AlHf2SbN2 (space group P63/mmc) | r²SCAN | net spin moment 0.00 μB per atom